Simulation summary

Task: estimate the r2SCAN meta-GGA result for ThAu2In (space group Fm-3m, No. 225).
Answer: shortest Au–In bond length 3.09 Å and shortest Th–Au bond length 3.09 Å

Q: What does r2SCAN meta-GGA give for Ba4RhSn (space group C2/c, No. 15)?
A: The shortest Ba–Rh bond length is 3.20 Å and the shortest Ba–Sn bond length is 3.57 Å.

Task: estimate the r2SCAN meta-GGA result for Sr2LaZn9 (space group R-3m, No. 166).
Answer: Zn–Zn nearest-neighbor distance 2.61 Å, shortest La–Zn bond length 3.23 Å and shortest Sr–Zn bond length 3.27 Å

Task: estimate the r2SCAN+U result for holmium nickel oxide perovskite (space group Pnma, No. 62).
Answer: shortest Ni–O bond length 1.92 Å and shortest Ho–O bond length 2.23 Å

Task: estimate the r2SCAN meta-GGA result for CaEu2OsO6 (space group P2_1/c, No. 14).
Answer: shortest Os–O bond length 1.97 Å, shortest Ca–O bond length 2.27 Å and shortest Eu–O bond length 2.36 Å

Q: What does r2SCAN meta-GGA give for MgHf12In3 (space group P4/mmm, No. 123)?
A: The Hf–Hf nearest-neighbor distance is 3.11 Å, the shortest Hf–In bond length is 3.12 Å and the shortest Mg–Hf bond length is 3.12 Å.

Q: What does r2SCAN+rVV10 give for CsC4O3SF9 (space group P2_1, No. 4)?
A: The shortest C–F bond length is 1.33 Å, the shortest O–S bond length is 1.45 Å and the shortest Cs–O bond length is 2.99 Å.

Task: estimate the r2SCAN meta-GGA result for LuScCoSi2 (space group C2/m).
Answer: shortest Co–Si bond length 2.28 Å, shortest Sc–Si bond length 2.74 Å and shortest Lu–Si bond length 2.78 Å

Q: What does r2SCAN meta-GGA give for Y3Rh9Sn3Ge2 (space group P-62m, No. 189)?
A: The shortest Rh–Ge bond length is 2.45 Å, the shortest Rh–Sn bond length is 2.72 Å and the shortest Y–Rh bond length is 2.89 Å.

Task: estimate the r2SCAN+U result for RbTl2Ni2F7 (space group I4/mmm, No. 139).
Answer: shortest Ni–F bond length 1.97 Å, shortest Rb–F bond length 2.87 Å and shortest Tl–F bond length 2.87 Å

Task: estimate the r2SCAN meta-GGA result for Ti5Co2 (space group C2/c, No. 15).
Answer: shortest Ti–Co bond length 2.30 Å

Task: estimate the r2SCAN+rVV10 result for CdH4 (space group P1, No. 1).
Answer: H–H nearest-neighbor distance 0.75 Å and Cd–Cd nearest-neighbor distance 2.87 Å

Q: What does r2SCAN meta-GGA give for EuGd(PO4)2 (space group I-4m2, No. 119)?
A: The shortest P–O bond length is 1.54 Å, the shortest Gd–O bond length is 2.36 Å and the shortest Eu–O bond length is 2.37 Å.

Task: estimate the r2SCAN meta-GGA result for Sc3Pd2Ga (space group P4/mmm, No. 123).
Answer: shortest Sc–Pd bond length 2.83 Å and shortest Sc–Ga bond length 2.90 Å

Task: estimate the r2SCAN meta-GGA result for V2MoRh3 (space group P4/mmm).
Answer: shortest V–Rh bond length 2.63 Å and Mo–Mo nearest-neighbor distance 2.72 Å

Task: estimate the r2SCAN meta-GGA result for Sc4Nb2In3C3 (space group C2/c, No. 15).
Answer: shortest Nb–C bond length 2.14 Å, shortest Sc–C bond length 2.30 Å and In–In nearest-neighbor distance 3.06 Å

Q: What does r2SCAN meta-GGA give for Tm2Ni2Sn (space group P4/mbm, No. 127)?
A: The Ni–Ni nearest-neighbor distance is 2.48 Å, the shortest Tm–Ni bond length is 2.77 Å and the shortest Ni–Sn bond length is 2.88 Å.

Q: What does r2SCAN+rVV10 give for KSb2Se4 (space group P-1, No. 2)?
A: The Se–Se nearest-neighbor distance is 2.40 Å, the shortest Sb–Se bond length is 2.57 Å and the shortest K–Se bond length is 3.30 Å.

Q: What does r2SCAN+rVV10 give for RaPa2S5 (space group I4/mcm)?
A: The shortest Pa–S bond length is 2.71 Å and the shortest Ra–S bond length is 3.37 Å.

Task: estimate the r2SCAN meta-GGA result for ErV6Sn6 (space group P6/mmm, No. 191).
Answer: V–V nearest-neighbor distance 2.73 Å, shortest V–Sn bond length 2.78 Å and shortest Er–Sn bond length 3.02 Å

Task: estimate the r2SCAN meta-GGA result for Sc3NiIr2Sn3 (space group P-62m, No. 189).
Answer: shortest Ni–Sn bond length 2.61 Å, shortest Ir–Sn bond length 2.78 Å and shortest Sc–Ir bond length 2.84 Å

Q: What does r2SCAN+rVV10 give for Sr2InBi4 (space group I4/mmm, No. 139)?
A: The Bi–Bi nearest-neighbor distance is 3.40 Å and the shortest Sr–In bond length is 3.40 Å.

Task: estimate the r2SCAN meta-GGA result for Zr3Au4Ge4 (space group Pm, No. 6).
Answer: shortest Au–Ge bond length 2.48 Å and shortest Zr–Ge bond length 2.68 Å

Task: estimate the r2SCAN meta-GGA result for Ni6CuZn2 (space group C2/m, No. 12).
Answer: Ni–Ni nearest-neighbor distance 2.42 Å, shortest Ni–Zn bond length 2.48 Å and shortest Ni–Cu bond length 2.49 Å

Q: What does r2SCAN meta-GGA give for Y2TiPt3Al4 (space group P-4m2, No. 115)?
A: The shortest Pt–Al bond length is 2.46 Å, the shortest Ti–Al bond length is 2.62 Å and the shortest Y–Al bond length is 3.13 Å.

Q: What does r2SCAN+rVV10 give for C8H12N6O7 (space group P21)?
A: The shortest H–O bond length is 0.98 Å, the shortest H–N bond length is 1.01 Å, the shortest C–H bond length is 1.08 Å, the shortest O–N bond length is 1.22 Å, the shortest C–O bond length is 1.26 Å and the shortest C–N bond length is 1.33 Å.

Task: estimate the r2SCAN meta-GGA result for Ni8Ge2P (space group Immm).
Answer: shortest Ni–P bond length 2.13 Å, shortest Ni–Ge bond length 2.40 Å and Ni–Ni nearest-neighbor distance 2.45 Å

Task: estimate the r2SCAN meta-GGA result for MoRh6Zn5 (space group Cmmm).
Answer: shortest Rh–Zn bond length 2.57 Å and shortest Mo–Rh bond length 2.58 Å

Task: estimate the r2SCAN meta-GGA result for Mg2MnPt9 (space group P4/mmm).
Answer: shortest Mn–Pt bond length 2.76 Å, Pt–Pt nearest-neighbor distance 2.76 Å and shortest Mg–Pt bond length 2.77 Å

Task: estimate the r2SCAN meta-GGA result for Au(AsF6)F (space group Imma, No. 74).
Answer: shortest As–F bond length 1.72 Å and shortest Au–F bond length 2.03 Å

Q: What does r2SCAN+rVV10 give for CsRb3Tl2Br6 (space group C2/m)?
A: The shortest Tl–Br bond length is 3.32 Å, the shortest Rb–Br bond length is 3.33 Å and the shortest Cs–Br bond length is 3.50 Å.

Q: What does r2SCAN meta-GGA give for BaGeF (space group R-3m, No. 166)?
A: The Ge–Ge nearest-neighbor distance is 2.65 Å and the shortest Ba–F bond length is 2.66 Å.